First-principles data

[DFT-PBEsol] ordered Hf3Al0.5Ga0.5N in Amm2: cell volume per atom = 16.1 Å³ per atom
[PET-OMat-S (machine-learned potential)] Y2Zr2Rh3 in R-3m, -0.5% biaxial strain in the (0001) plane: cell volume per atom = 21.3 Å³ per atom
[DFT-PBEsol] Pd6InSn2 in C2/m: cell volume per atom = 16.5 Å³ per atom
[PET-OMat-S (machine-learned potential)] La5P4S in Immm: cell volume per atom = 27.2 Å³ per atom
[HISS] Cr2InC in R3m: cell volume per atom = 11.9 Å³ per atom
[DFT-r2SCAN] SnGe3Si6 in R3m: cell volume per atom = 22.2 Å³ per atom
[DFT-PBEsol] Mg3SiO in Pm-3m: cell volume per atom = 14.7 Å³ per atom
[DFT-PBEsol] Ba6IrO in P-31m: cell volume per atom = 44.5 Å³ per atom
[DFT-PBEsol] Pt2Pd3 in I4/mmm: cell volume per atom = 14.7 Å³ per atom
[PET-MAD-S 1.6 (machine-learned potential)] InRhF6 in R-3: cell volume per atom = 12.9 Å³ per atom
[PET-OMat-S (machine-learned potential)] Cs2Li4UO6 in P-3m1: cell volume per atom = 15.2 Å³ per atom
[r2SCAN+rVV10] ordered MoTiS1.5Te2.5 in P3m1: cell volume per atom = 23.4 Å³ per atom